We ran an optimally tuned hybrid (PBE-based) on NaLi2F3 [Cmc21] and found that its calculated lowest direct band gap minus fundamental band gap from the optimally tuned hybrid is 0.00 eV, its tuned fraction of short-range exact exchange is 49.6 % and its spread Ω of the Wannier function used in the optimal tuning is 0.59 Å².